crystal; space group; case; functional; remark; result
a-In–Ga–Zn–O with cation ratio In:Ga:Zn = 2:2:1; -; O atom (bonded to 1 In, 1 Ga and 1 Zn at 1.85 to 2.13 Å), sample 1, generated by quenching, no defect introduced; LAK on r2SCAN geometries; "such values missed their lab check; a learned potential made the glass"; quadrupole coupling C_Q of ¹⁷O 4.63 MHz
a-In–Ga–Zn–O with cation ratio In:Ga:Zn = 4:2:3; -; "In atom (bonded to 5 O; 3.51 Å from the defect) at an O vacancy holding one H (charge +1; as H on metal; the missing O was bonded to 1 In, 1 Ga and 1 Zn; nearest metals Ga at 1.8 Å, In at 2.1 Å, Zn at 2.4 Å, In at 3.2 Å and Zn at 3.3 Å)"; LAK on r2SCAN geometries; "such values missed their lab check, which had only other elements; a learned potential made the glass; the sign means little, as η is near 1"; quadrupole coupling C_Q of ¹¹⁵In 156 MHz
gas-phase dissociation Mo(EtCp)(CO)2(NO)⁻ → Mo(EtCp)(CO)2 + NO⁻; -; -; ωB97M-V//ωB97X-D3(BJ); not checked against measurements; dissociation energy at 0 K 3.81 eV
2H-WS2; P6_3/mmc, no. 194; Cl-for-S substitution (ClS); DFT-HSE06; -; "distance from the Cl atom to its nearest neighbour, W (charge 0) 2.46 Å; displacement of the Cl atom from the lattice site (charge 0) 0.28 Å; distance from the Cl atom to its nearest neighbour, W (charge -1) 2.48 Å; displacement of the Cl atom from the lattice site (charge -1) 0.53 Å"
rutile SnO2; P42/mnm; Mg on Sn's site, charge +1, spin 3/2, about Cs symmetry; DFT-HSE06; "a lower, rearranged state exists; the ground state is unsure"; "net spin on all the Mg atoms -0.01 electrons; net spin on all the O atoms 3.06 electrons; net spin on all the Sn atoms -0.04 electrons"
amorphous In-Zn-O with In:Zn = 1:5; -; "Zn atom (bonded to 4 O; 3.41 Å from the defect) at an O vacancy holding one H (charge +1; as H on metal; the missing O was bonded to 4 Zn; nearest metals Zn at 2.0 Å, Zn at 2.1 Å, Zn at 2.2 Å, Zn at 2.6 Å and Zn at 3.6 Å)"; HSE06 on r2SCAN geometries; "such values missed their lab check; a learned potential made the glass; includes a lasting rearrangement of the glass; the sign means little, as η is near 1"; quadrupole coupling C_Q of ⁶⁷Zn 16.2 MHz
a-In–Ga–Zn–O with cation ratio In:Ga:Zn = 3:1:1; -; "O atom (of a hydroxyl; neighbours In at 2.07 Å (which has 5 O), In at 2.26 Å (7 O); H at 0.983 Å; 0.98 Å from the defect) at interstitial H (charge -1; as a hydroxyl; nearest metals In at 2.4 Å, In at 2.5 Å, In at 2.9 Å, Ga at 2.9 Å and Ga at 3.3 Å)"; r2SCAN ΔSCF; "a learned potential made the glass; metals trap two of the electrons, and in HSE06 such forms are almost never as stable as charge +1; without the cell's charged background, about 0.2 eV higher per unit of positive charge"; core-level O 1s binding-energy shift (relative to its element's mean in the defect-free film) 0.50 eV
gas-phase ion-pair formation e⁻ + RuMeCl2 → RuMeCl⁺ + Cl⁻ + e⁻; -; -; r2SCAN-D4//ωB97X-D3(BJ); not checked against measurements; thermochemical threshold energy at 0 K 8.30 eV
InGaZnO4 (R3m) with [W_In] = 7.7×10²⁰ cm⁻³ (6.25% of all In sites); -; crystal with Ga and Zn in separate layers, periodic array of neutral dopants, at the undoped r2SCAN lattice, site symmetry 3m, no spin-orbit coupling; LAK on r2SCAN geometries; "not checked against measurements; its carriers are neither clearly free nor bound"; dopant scattering potential for electrons (rms matrix element times cell volume, between states 0.60 Å⁻¹ apart and 1.09 eV from the band edge) 51 eV Å³
In-O bond-breaking reaction in wet etching of In silicate (cluster model [In(OH)3-OSi(OH)3]⁻) by aqueous HF; -; 3 additional explicit water molecules, 1 M etchant, pathway in which the metal first binds the incoming group; PBE0-D3(BJ)/SMD//B3LYP-D4; "this method missed its lab check; the metal has fewer neighbors than in many solids, so may react far more easily than its film; the metal may hold too few waters; ωB97M-V's barriers on metals are below measured ones; forms with a further bridge, which can be much lower, were left out"; "Gibbs energy barrier at 25 °C (largest rise from the reactants or any minimum reached first) 29.9 kJ/mol; log10 of the Eyring rate per bond in s⁻¹ (25 °C, 1 mol/L of etchant) 7.6"
cyclo[CH2CH2CH2CHCH]* on Mo(110); -; -; RPBE//rev-vdW-DF2; the same calculation in rev-vdW-DF2 missed its lab check on binding energies; "harmonic free energy of adsorption at 10 Pa (200 °C) 0.73 eV; harmonic free energy of adsorption at 10 Pa (300 °C) 1.01 eV; harmonic free energy of adsorption at 10 Pa (400 °C) 1.29 eV"
YF3(010); -; ligand transfer F* + Hacac → acac* + HF, which hands acac to a top Y atom (originally bonded to 8 F), 1.66 nm² cell; ωB97M-V//r2SCAN+rVV10; not checked against measurements; "adsorption energy before reaction (negative if bound) -1.43 eV; reaction energy (from the separated reactants to the separated products) -0.13 eV; reaction energy (from the separated reactants to the adsorbed products, before desorption) -0.93 eV; desorption energy of the gaseous product 0.80 eV"
InGaZnO4; P2/m, no. 10; Ga and Zn ordered in rows, atom: In with 6 O at 2.15 to 2.21 Å; r2SCAN ΔSCF; such values missed their lab check; core-level In 3d binding-energy shift (relative to the mean over In's sites in the perfect crystal) 0.03 eV
a-In–Ga–Zn–O with cation ratio In:Ga:Zn = 2:3:1; -; "O atom (bonded to 1 In and 2 Ga; 2.70 Å from the defect) at an O vacancy holding one H (charge +1; as H on metal; the missing O was bonded to 2 In and 1 Ga; nearest metals Ga at 1.7 Å, In at 2.1 Å, In at 3.3 Å, In at 3.5 Å and Ga at 3.6 Å)"; DFT-r2SCAN; "such values missed their lab check; a learned potential made the glass"; "quadrupole coupling C_Q of ¹⁷O 3.06 MHz; field-gradient asymmetry η 0.54"
interstitial Ti inside the layer in free-standing monolayer 2H-WSe2; -; -; DFT-HSE06; "the same atoms are lower as another defect; not checked against measurements"; formation energy when neutral (from hcp Ti) 3.15 eV
Si dangling bond with mixed back-bonding (two O, one Si) near SiO2-covered Si(001), model 2; -; 0.9 Å into the amorphous SiO2 from interface 1, total charge 0, reaction: Si-H → bare Si + H in a nearby bond; RPBE; "one path at one site in one model; more than one step, with one saddle converged; the same calculation in HSE06 missed its lab check"; "forward barrier 2.89 eV; reverse barrier 0.37 eV"
CoSi2; -; open step along [11-2] on the (111) surface, fluorite structure, unreconstructed, terrace ending in a whole Si-Co-Si layer, one layer high, from the vicinal (132) surface with terraces 7.5 Å wide, second lowest-energy edge termination in PBEsol at midway chemical potentials, whose least coordinated atom is Si with 5 neighbours, stoichiometric, for the Co atom with 6 neighbours within 2.76 Å; DFT-PBEsol; -; "outward displacement from the bulk site (normal to the vicinal surface) 0.02 Å; mean change in its bond lengths from the bulk -0.3 %; centre of its occupied d states (relative to the Fermi level) -1.95 eV"
interstitial Cr inside the layer in free-standing monolayer 2H-MoSe2; -; -; rev-vdW-DF2; "the same atoms are lower as another defect; such values missed their lab check"; "transition level above valence band (+2/+1) -0.25 eV; transition level below conduction band (+2/+1) 1.75 eV; transition level relative to the vacuum level (+2/+1) -5.79 eV; transition level above valence band (+1/0) 0.63 eV; transition level below conduction band (+1/0) 0.87 eV; transition level relative to the vacuum level (+1/0) -4.91 eV"
the aqueous cleavage of the Si-Si bond of SiH3-SiH3 (a cluster model of silicon) by OH⁻ with N(CH3)4⁺; -; 3 further explicit waters, etchant at 1 mol/L, its parts already together, associative path; r2SCAN-D4/SMD//B3LYP-D4; this method missed its lab check; "Gibbs energy barrier at 25 °C (largest rise from the reactants or any minimum reached first) 43.3 kJ/mol; log10 of the Eyring rate per bond in s⁻¹ (25 °C, 1 mol/L of preassociated etchant) 5.2"
the fcc Cu(111) / 2 atomic planes of rock-salt TiN(001) / fcc Cu(111) junction; -; listed from the bottom up, matched at 5:3:5 surface cells, strained by up to 2.3%, each crystal's close-packed rows turned from the last one's by 14° then 14°, the two leads aligned; DFT-r2SCAN; "this method missed its lab check; an idealized interface"; work of adhesion (between the TiN and the upper Cu) 1.48 J/m²
H-terminated Si(111) with one H per top-layer Si atom; -; etch step (*Si)GeCl3 + HF(g) → *SiH + GeCl3F(g) (HF breaking the last Ge-Si back bond), 1.15 nm² surface cell; transition-state theory on ωB97M-V//r2SCAN+rVV10; r2SCAN+rVV10 missed its lab check on barriers; "log10 of the rate of crossing the barrier in s⁻¹ (from the gas at 1 Torr, per free site, 25 °C) -35.8; log10 of the rate of crossing the barrier in s⁻¹ (from the gas at 1 Torr, per free site, 250 °C) -19.2; log10 of the rate of crossing the barrier in s⁻¹ (from the gas at 1 Torr, per free site, 600 °C) -10.3; log10 of the rate constant of crossing the barrier in s⁻¹ (from the adsorbed state, 25 °C) -30.2; log10 of the rate constant of crossing the barrier in s⁻¹ (from the adsorbed state, 250 °C) -12.3"
the aqueous equilibrium [WO2(OH)2(H2O)2] + C4H6O5 ⇌ [WO(C4H4O5)(OH)2] + 3 H2O; -; ligand, in any protonation state: L-malate; PBE0-D3(BJ)/SMD//B3LYP-D4 with no outer waters; not checked against measurements, and ωB97M-V/SMD's mean absolute error on binding constants is 8.1 log units; log10 of the equilibrium constant at 25 °C 7.0
2H-MoSe2:V (P63/mmc, [V] = 3.2×10²⁰ cm⁻³, 2% of Mo sites); -; non-SOC calculation, bulk layered phase, ordered array of charge-neutral dopants, undoped lattice constants from r2SCAN+rVV10; TASK on r2SCAN+rVV10 geometries; not checked against measurements; number of free holes per dopant 1
ordered Hf0.5Zr0.5O2; P-1, no. 2; Cr-for-Zr substitution (CrZr), alloy with ordered site occupancies; DFT-HSE06; "less sure for a partly filled d or f shell; the host's gap may be too narrow; this method missed its lab check"; "transition level above valence band (-1/-2) 4.51 eV; transition level below conduction band (-1/-2) 0.94 eV"